Simulation summary

PBEsol gives TiTaW3Cd (P4/nmm) a net magnetization of 0.00 μB/atom.

r2SCAN gives Sr9Bi4O3 (I4mm) a net magnetization of 0.00 μB/atom.

r2SCAN+rVV10 gives Sc$_{2}$TeSe$_{2}$ (C2) a net magnetization of 0.00 μB/atom.

r2SCAN gives ScZr11N16 (C2/m) a net magnetization of 0.00 μB/atom.

r2SCAN predicts that half-Heusler TiRhSn has a net magnetization of 0.33 μB/atom.

r2SCAN gives Sr$_{2}$VO$_{4}$I (Pbcm) a net magnetization of 0.00 μB/atom.

r2SCAN predicts that CaGa$_{2}$SiO$_{6}$ (P2$_{1}$/c) has a net magnetization of 0.00 μB/atom.

r2SCAN gives YHf2GaN (Cmcm) a net magnetization of 0.00 μB/atom.

r2SCAN+rVV10 predicts that HgPaF$_{7}$ (P2$_{1}$/m) has a net magnetization of 0.00 μB/atom.

r2SCAN gives Ca$_{3}$O(CO$_{4}$) (Pnma) a net magnetization of 0.00 μB/atom.

HSE06 gives Cu$_{8}$PdO$_{9}$ (C2/c) a net magnetization of 0.00 μB/atom.

r2SCAN+rVV10 predicts that Cs$_{3}$Ga$_{6}$Ge$_{7}$As$_{4}$ (F$\bar{4}$3m) has a net magnetization of 0.00 μB/atom.

r2SCAN predicts that Rb2BeO2 (P21/c) has a net magnetization of 0.00 μB/atom.

r2SCAN+rVV10 predicts that Zn$_{3}$Al (P6$_{3}$/mmc) has a net magnetization of 0.00 μB/atom.

r2SCAN+rVV10 gives Nb$_{3}$SeS$_{3}$ (P2$_{1}$/m) a net magnetization of 0.00 μB/atom.

r2SCAN predicts that RbGaH$_{3}$ (P$\bar{6}$2m) has a net magnetization of 0.00 μB/atom.

PBEsol predicts that MgZr$_{6}$N$_{8}$ (Fm$\bar{3}$m) has a net magnetization of 0.00 μB/atom.

r2SCAN gives ThW2SiC (Cmcm) a net magnetization of 0.00 μB/atom.

HSE06 predicts that YBiO4 (P4/nbm) has a net magnetization of 0.00 μB/atom.

PBEsol predicts that NaYHf$_{8}$C$_{2}$N$_{8}$ (P2/m) has a net magnetization of 0.00 μB/atom.

r2SCAN+rVV10 predicts that Pb$_{4}$MgO$_{5}$ (I$\bar{4}$) has a net magnetization of 0.00 μB/atom.

r2SCAN+rVV10 gives K$_{5}$Bi$_{4}$SbS$_{10}$ (R$\bar{3}$m) a net magnetization of 0.00 μB/atom.

r2SCAN gives BaSc$_{3}$S$_{4}$ (R$\bar{3}$m) a net magnetization of 0.00 μB/atom.

r2SCAN+U predicts that KSr$_{7}$Cu$_{4}$(AsO$_{4}$)$_{7}$(SO$_{4}$) (Pm) has a net magnetization of 0.00 μB/atom.